Q: What does r2SCAN shifted to the HSE06 gap + SOC give for rhombohedral BiCuO₂ (space group R3̄m)?
A: The refractive index at 589 nm (across c) is 2.64 and the refractive index at 589 nm (along c) is 2.43.

Task: estimate the r2SCAN+rVV10 shifted to the HSE06 gap result for RbTlSiSeS2 (space group C2/m).
Answer: refractive index at 589 nm (at 20° from a) 2.33, refractive index at 589 nm (along b) 2.41 and refractive index at 589 nm (at 55° from c) 2.48

Q: What does r2SCAN+rVV10 shifted to the HSE06 gap give for triclinic C₁₉H₁₅N₂P (space group P1̄)?
A: The refractive index at 589 nm (at 25° from a) is 1.79, the refractive index at 589 nm (at 46° from c) is 1.93 and the refractive index at 589 nm (at 49° from b) is 1.99.

Q: What does r2SCAN shifted to the HSE06 gap give for HgFe(SCN)4 (space group I-4)?
A: The refractive index at 589 nm (across c) is 2.22 and the refractive index at 589 nm (along c) is 1.90.

Q: What does r2SCAN shifted to the HSE06 gap give for orthorhombic KCuAlF₆ (space group Pnma)?
A: The refractive index at 589 nm (along a) is 1.44, the refractive index at 589 nm (along b) is 1.40 and the refractive index at 589 nm (along c) is 1.41.

Q: What does r2SCAN shifted to the HSE06 gap give for monoclinic BaYCuS₃ (space group P2₁/m)?
A: The refractive index at 589 nm (at 25° from a) is 2.43, the refractive index at 589 nm (along b) is 2.53 and the refractive index at 589 nm (at 41° from c) is 2.57.

Q: What does r2SCAN+rVV10 shifted to the HSE06 gap give for rhombohedral Fr₃Cu₃Sb₂ (space group R3̄m)?
A: The refractive index at 589 nm (across c) is 3.29 and the refractive index at 589 nm (along c) is 3.10.

Task: estimate the r2SCAN shifted to the HSE06 gap result for tetragonal Ta₉VO₂₅ (space group I4̄).
Answer: refractive index at 589 nm (across c) 2.19 and refractive index at 589 nm (along c) 2.10

Task: estimate the r2SCAN shifted to the HSE06 gap result for tetragonal Na₂SrV₄O₁₂ (space group P4/nbm).
Answer: refractive index at 589 nm (across c) 1.97 and refractive index at 589 nm (along c) 1.98

Task: estimate the r2SCAN+rVV10 shifted to the HSE06 gap result for trigonal HgSiPH (space group P3m1).
Answer: refractive index at 589 nm (across c) 4.41 and refractive index at 589 nm (along c) 2.87

Q: What does r2SCAN+rVV10 shifted to the HSE06 gap give for monoclinic BiCdSe₂I (space group C2/m)?
A: The refractive index at 589 nm (at 39° from c) is 3.33, the refractive index at 589 nm (at 40° from a) is 3.78 and the refractive index at 589 nm (along b) is 3.86.

Q: What does r2SCAN shifted to the HSE06 gap give for orthorhombic In₂TeO₆ (space group Pnnm)?
A: The refractive index at 589 nm (along a) is 1.88, the refractive index at 589 nm (along b) is 1.95 and the refractive index at 589 nm (along c) is 1.92.

Task: estimate the r2SCAN shifted to the HSE06 gap result for tetragonal Np₂Zr₂O₅Se₂ (space group I4/mmm).
Answer: refractive index at 589 nm (across c) 2.55 and refractive index at 589 nm (along c) 2.54

Q: What does r2SCAN+U shifted to the HSE06 gap give for monoclinic NaBa₃MoO₆ (space group C2/c)?
A: The refractive index at 589 nm (at 37° from a) is 1.82, the refractive index at 589 nm (along b) is 1.94 and the refractive index at 589 nm (at 34° from c) is 2.09.

Q: What does r2SCAN+rVV10 shifted to the HSE06 gap give for monoclinic C₁₀H₁₀N₄O₂ (space group C2/c)?
A: The refractive index at 589 nm (at 23° from a) is 1.62, the refractive index at 589 nm (along b) is 1.84 and the refractive index at 589 nm (at 48° from c) is 2.03.

Task: estimate the r2SCAN+rVV10 shifted to the HSE06 gap result for rhombohedral SrB₂H₆ (space group R3m).
Answer: refractive index at 589 nm (across c) 1.79 and refractive index at 589 nm (along c) 1.72

Task: estimate the r2SCAN+rVV10 shifted to the HSE06 gap result for orthorhombic KTlPdBr₄ (space group Pmmm).
Answer: refractive index at 589 nm (along a) 1.87, refractive index at 589 nm (along b) 2.17 and refractive index at 589 nm (along c) 2.20

Task: estimate the r2SCAN shifted to the HSE06 gap result for Y2W2O7(TeO3)2 (space group P-1).
Answer: refractive index at 589 nm (at 48° from a) 2.13, refractive index at 589 nm (at 45° from c) 2.17 and refractive index at 589 nm (at 42° from a) 2.22

Q: What does r2SCAN+U shifted to the HSE06 gap give for orthorhombic WOF₃ (space group P2₁2₁2₁)?
A: The refractive index at 589 nm (along a) is 2.06, the refractive index at 589 nm (along b) is 2.54 and the refractive index at 589 nm (along c) is 2.15.

Task: estimate the r2SCAN+U shifted to the HSE06 gap result for rhombohedral Ba₄CoRe₂O₁₂ (space group R3̄m).
Answer: refractive index at 589 nm (across c) 2.49 and refractive index at 589 nm (along c) 2.46

Q: What does r2SCAN+rVV10 shifted to the HSE06 gap give for tetragonal Cs₂NpSe₂Br₂ (space group I4/mmm)?
A: The refractive index at 589 nm (across c) is 2.21 and the refractive index at 589 nm (along c) is 1.99.

Task: estimate the r2SCAN+U shifted to the HSE06 gap result for tetragonal Sr₂BiNiO₆ (space group I4/m).
Answer: refractive index at 589 nm (across c) 3.62 and refractive index at 589 nm (along c) 2.58

Task: estimate the r2SCAN shifted to the HSE06 gap + SOC result for monoclinic Rb₂Sr₂UO₆ (space group C2/m).
Answer: refractive index at 589 nm (perpendicular to the ab plane) 1.73, refractive index at 589 nm (along a) 1.79 and refractive index at 589 nm (along b) 1.81

Task: estimate the r2SCAN+U shifted to the HSE06 gap result for monoclinic ZnMnGe₂O₆ (space group P2₁/c).
Answer: refractive index at 589 nm (at 43° from c) 1.84, refractive index at 589 nm (along b) 1.86 and refractive index at 589 nm (at 30° from a) 1.87

Q: What does r2SCAN+U shifted to the HSE06 gap give for RaCrP2O7 (space group P-1)?
A: The refractive index at 589 nm (at 10° from b) is 1.67, the refractive index at 589 nm (at 17° from c) is 1.68 and the refractive index at 589 nm (at 16° from a) is 1.69.

Task: estimate the r2SCAN shifted to the HSE06 gap result for monoclinic Li₃Tb₂SbS₆ (space group C2/m).
Answer: refractive index at 589 nm (perpendicular to the ab plane) 2.69, refractive index at 589 nm (along b) 2.92 and refractive index at 589 nm (along a) 2.92

Task: estimate the r2SCAN shifted to the HSE06 gap result for TlLa2IO8 (space group C2/m).
Answer: refractive index at 589 nm (along b) 1.91, refractive index at 589 nm (at 8° from c) 2.07 and refractive index at 589 nm (nearly perpendicular to the bc plane) 2.13

Task: estimate the r2SCAN+U shifted to the HSE06 gap result for tetragonal NaFeF₆ (space group P4₂nm).
Answer: refractive index at 589 nm (across c) 1.73 and refractive index at 589 nm (along c) 1.74

Task: estimate the r2SCAN shifted to the HSE06 gap result for monoclinic MgMnCrS₄ (space group C2/c).
Answer: refractive index at 589 nm (nearly perpendicular to the bc plane) 2.50, refractive index at 589 nm (at 7° from c) 2.76 and refractive index at 589 nm (along b) 3.06

Q: What does r2SCAN+rVV10 shifted to the HSE06 gap give for trigonal Hg₃SnO₂F₆ (space group P3̄m1)?
A: The refractive index at 589 nm (across c) is 1.80 and the refractive index at 589 nm (along c) is 1.63.

Q: What does r2SCAN shifted to the HSE06 gap give for orthorhombic SmPS (space group Pnma)?
A: The refractive index at 589 nm (along a) is 3.56, the refractive index at 589 nm (along b) is 3.70 and the refractive index at 589 nm (along c) is 3.16.

Q: What does r2SCAN+rVV10 shifted to the HSE06 gap give for BeGeCl4 (space group Cmcm)?
A: The refractive index at 589 nm (along a) is 2.06, the refractive index at 589 nm (along b) is 1.94 and the refractive index at 589 nm (along c) is 1.91.